DFT results

HSE06 gives Zr₂FePtSbAs (Cc, No. 9) a mean distance from Sb to its 10 nearest neighbours of 2.901 Å and a mean distance from As to its 10 nearest neighbours of 2.863 Å.